Computed values

Within ωB97M-V//r²SCAN+rVV10, the reaction O-H* + Si(nPr)Cl3 → O-SiCl3* + C3H8 (first ligand exchange) on a-SiO2 surface, OH coverage 4.1 nm⁻² (cell cross-section 1.45 nm² parallel to the surface) (remark: r2SCAN+rVV10 missed its lab check on barriers; one patch of a glass that a learned potential made) is found to have a surface reaction barrier from the adsorbed reactant, E_act of 2.28 eV, a TS energy vs. separated reactants of 1.41 eV, a ΔE‡_rev (adsorbed products) of 3.17 eV and an effective energy barrier including the desorption step (largest climb from any state to any later state) of 2.28 eV. The etch step CH3Cl(g) → CH3 (on 1 N) + Cl (on 1 Si), with the surface's N-Si parted (CH3Cl breaking its C-Cl bond) on β-Si3N4(10-10) (clean surface) (computational cell spanning 1.32 nm² in the surface plane) was studied in HSE06-D3(BJ)//r²SCAN+rVV10 (remark: not checked against measurements), where its E(TS) − E(adsorbed reactants) equals 0.69 eV, its E_TS (relative to separated reactants) equals -0.57 eV and its reverse barrier equals 3.74 eV. Within rev-vdW-DF2//r²SCAN+rVV10, the etch step HBr(g) → Br (on 1 Ti) + H (on 1 O) (HBr splitting its H-Br bond, starting over Ti and O) on fluorinated anatase TiO2(001), with 4.7 terminal F per nm² (1.28 nm² cell) (remark: not checked against measurements; a higher saddle may lie on the way; the saddle covers only a later part of the step) is found to have a forward activation barrier starting from the adsorbed reactant of 0.25 eV, an E_TS relative to the separated reactants of 0.01 eV and a max_(i<j) (E_j − E_i) along the reaction path of 0.25 eV. The reaction OH* + aniline → NHPh* + H2O (surface group's replacement) on hydroxylated monoclinic HfO2(-111) surface with terminal and bridging OH densities of 2.3 and 2.3 nm⁻², respectively (cell cross-section 1.31 nm² parallel to the surface) was studied in rev-vdW-DF2//r²SCAN+rVV10 (remark: not checked against measurements; a higher saddle may lie on the way; the barrier may be largely the molecule's release from another site), where its surface reaction barrier from the adsorbed reactant, E_act equals 1.03 eV, its TS energy vs. separated reactants equals -0.35 eV, its ΔE‡_rev (adsorbed products) equals 0.42 eV and its effective energy barrier including the desorption step (largest climb from any state to any later state) equals 1.64 eV. Within RPBE//r²SCAN+rVV10, the reaction AlEt3 → AlEt2* + Et* (AlEt3 = triethylaluminium) on clean W(110) (cell footprint 1.13 nm²) (remark: r2SCAN+rVV10 missed its lab check on barriers; a lower path may exist; a lower, reacted state exists; the saddle may be that of another motion) is found to have an E_TS − E_IS, with the adsorbed state as initial state (IS) of -0.08 eV. The reaction H2S(g) → SH* + H* (dissociative adsorption) at two neighbouring rebonded atoms at a step's foot (bare Si and bare Si) on Si(001)-(2×1):H surface with SB steps of the rebonded type, bare only at the reaction site (cell cross-section 4.73 nm² parallel to the surface) was studied in HSE06-D3(BJ)//r²SCAN+rVV10 (remark: r2SCAN+rVV10 missed its lab check on barriers; a lower path may exist; the saddle may be that of another motion), where its surface reaction barrier from the adsorbed reactant, E_act equals 0.02 eV, its TS energy vs. separated reactants equals -0.66 eV and its reverse barrier equals 2.25 eV. Within rev-vdW-DF2 on r²SCAN+rVV10 geometries, the reaction Si-O + H2O → Si-OH + H-O of one molecule with one Si-O bond in amorphous phase of Al2SiO5 (one site selected for a low-lying product, d(Si–O) = 1.61 Å, ∠Si–O–Al = 113°, attacked Si with 4 O neighbors, leaving O with 1 Si and 1 Al) (remark: barely checked against measurements; a learned potential made the glass; other bonds change too; probably about 0.2 eV too low, to judge by coupled cluster on molecules; the search is unsure in glasses with a metal; the highest of 2 saddles; includes the molecule's move from another atom, where it may react more easily; a higher saddle may lie on the way) is found to have a ΔE‡ relative to the molecule's lowest minimum beside the bond of 1.89 eV. Within r²SCAN+rVV10, the reaction Mo(PhEt)2 → Mo(PhEt)* + PhEt* (Mo(PhEt)2 = bis(ethylbenzene)molybdenum) at a full inhibitor layer of butanethiol (bound by BuSH → C4H9S* + ½ H2; 5.6 per nm²), less one molecule per cell, on bare TiN(100) (1.78 nm² cell) (remark: not checked against measurements; from a constrained structure, not a true saddle; its electronic state is in doubt; the inhibitors move aside, over an unknown barrier; the reference layer relaxed to a lower form) is found to have an E_TS − E_IS, with the adsorbed state as initial state (IS) of 8.47 eV. Within RPBE//r²SCAN+rVV10, the reaction CH3* + H* → CH4(g) (recombinative desorption) at two bonded surface atoms (Ge-CH3 and Ge-H) on H/Si(110) surface, H-covered everywhere but the reaction site (cell cross-section 1.25 nm² parallel to the surface) (remark: r2SCAN+rVV10 missed its lab check on barriers) is found to have a barrier height with respect to the start of the path of 2.44 eV and a ΔE‡_rev (adsorbed products) of 1.93 eV. The reaction HfCl4 → HfCl3* + Cl* on m-ZrO2(-111) hydroxylated with 4.5 bridging OH nm⁻² (cell footprint 1.33 nm²) was studied in HSE06-D3(BJ)//r²SCAN+rVV10 (remark: r2SCAN+rVV10 missed its lab check on barriers; an unconfirmed saddle; includes a rearrangement of the surface; the saddle may be that of another motion), where its E_TS − E_IS, with the adsorbed state as initial state (IS) equals 1.34 eV. The reaction Ge-H* + Hf(NMe2)4 → Ge-Hf(NMe2)3* + HNMe2 (ligand exchange on a hydrogen-ended surface) on Ge(111), with one H on each top Ge atom (1.25 nm² cell) was studied in RPBE//r²SCAN+rVV10 (remark: not checked against measurements), where its surface reaction barrier from the adsorbed reactant, E_act equals 0.29 eV, its TS energy vs. separated reactants equals 0.90 eV, its ΔE‡_rev (adsorbed products) equals 0.00 eV and its effective energy barrier including the desorption step (largest climb from any state to any later state) equals 0.90 eV. Within optB88-vdW//r²SCAN+rVV10, the reaction Al(iBu)3 → Al(iBu)2* + iBu* (Al(iBu)3 = triisobutylaluminium) on clean Mo(110) (cell footprint 1.54 nm²) (remark: r2SCAN+rVV10 missed its lab check on barriers) is found to have an E_TS − E_IS, with the adsorbed state as initial state (IS) of 0.04 eV and an apparent activation energy relative to the separated reactants of -2.54 eV. The reaction H* + H* → H2(g) (recombinative desorption) at neighbouring atoms of two dimers in one row (Si-H and Si-H) on H-passivated Si0.75Ge0.25(001)-(2×1) strained to the Si lattice constant (−1.0%) (cell cross-section 2.36 nm² parallel to the surface) was studied in ωB97M-V//r²SCAN+rVV10 (remark: r2SCAN+rVV10 missed its lab check on barriers; one random arrangement of the alloy), where its activation energy E_a equals 2.83 eV, its ΔE‡_rev (adsorbed products) equals 0.13 eV and its effective energy barrier including the desorption step (largest climb from any state to any later state) equals 2.83 eV. Within RPBE//r²SCAN+rVV10, the reaction MoCl5 → MoCl4* + Cl* on bare Ir(111) (1.02 nm² cell) (remark: r2SCAN+rVV10 missed its lab check on barriers) is found to have an E_TS − E_IS, with the adsorbed state as initial state (IS) of 0.17 eV and an apparent activation energy relative to the separated reactants of -1.09 eV.